DFT results

formula	space group	functional	mean electron mass [m_e]
AuCsP	Cmce, No. 64	r2SCAN+rVV10	0.66
TaGdO$_{4}$	Cmc2$_{1}$, No. 36	r2SCAN	1.60
W$_{2}$AlTlO$_{8}$	P$\bar{3}$m1, No. 164	r2SCAN	4.10
Ca4NiO6	R-3c	r2SCAN+U	2.70
LaTaP$_{2}$O$_{12}$S	Cc, No. 9	r2SCAN	5.50
KLi3B4O8	R-3	r2SCAN	0.77
Ba2Bi2O5	P21/c	r2SCAN	0.62
NaSbF$_{6}$	Fm$\bar{3}$m, No. 225	r2SCAN	0.91
BaYMnTe4	P21/m	r2SCAN+rVV10	0.17
RuAg$_{2}$O$_{2}$F$_{4}$	C2/m, No. 12	r2SCAN+rVV10	4.10
NpGdBa$_{2}$O$_{6}$	Fm$\bar{3}$m, No. 225	r2SCAN	24.00
PuCe$_{2}$Na$_{3}$S$_{6}$	C2/m, No. 12	r2SCAN	41.00
K2BeCl4	P21/m	r2SCAN+rVV10	0.45
ScAgBaSe$_{3}$	Cmcm, No. 63	r2SCAN+rVV10	0.88
TiYO$_{3}$	Cc, No. 9	r2SCAN+U	2.80
K2BaNpO5	Immm	r2SCAN	3.90
Fe$_{10}$OF$_{19}$	Amm2, No. 38	r2SCAN+U	8.40
YRuF6	R-3	r2SCAN	20.00
Au4SiP8	I41/a	r2SCAN	0.36
MnF$_{3}$	P2$_{1}$/c, No. 14	r2SCAN+U	2.50
Pd$_{3}$Sr$_{2}$O$_{8}$	R$\bar{3}$m, No. 166	r2SCAN	2.20
EuCs$_{2}$Br$_{4}$	I4/mmm, No. 139	r2SCAN+rVV10	0.54
Sr$_{3}$BaSb$_{2}$O	I4mm, No. 107	r2SCAN+rVV10	0.25
TaEuBa$_{2}$O$_{6}$	R$\bar{3}$, No. 148	r2SCAN	6.60